r2SCAN on r2SCAN+rVV10 geometries gives a C atom (in C4H12N2Sn, which has no bond to the surface; bonded to 3 H and N; one of 4 alike) of reacted Sn(NMe2)4 (split into C4H12N2Sn (with no bond to the surface), C2H6N (on Si) and C3H9N (with CH3 from the slab, with no bond to the surface)) on α-cristobalite SiO2(101) with 2.4 OSiMe3 and 2.4 OH per nm² (coverage 0.61 per nm²) (remark: one of several forms of this termination; other products may be lower) a Bader charge of C (ground state) of 0.37 e, a Bader charge of C (with the core hole, counting its charge) of -0.70 e, an adsorbate's gain of Bader electrons with the core hole (which overstates the charge transfer) of 0.08 and a range of the initial-state C 1s shifts over the like atoms (highest less lowest) of 0.11 eV.